{"compound": "interface of β-(Al₀.₃₇₅Ga₀.₆₂₅)₂O₃ with β-Al₁.₂₅In₀.₂₅Ga₀.₅O₃, pseudomorphic on β-Ga₂O₃(010)", "method": "a dielectric-dependent hybrid + SOC", "CBO (β-Al1.25In0.25Ga0.5O3 − β-(Al0.375Ga0.625)2O3) [eV]": -0.0110, "calculated band gap of β-(Al0.375Ga0.625)2O3 [eV]": 5.78, "calculated band gap of β-Al₁.₂₅In₀.₂₅Ga₀.₅O₃ [eV]": 5.92}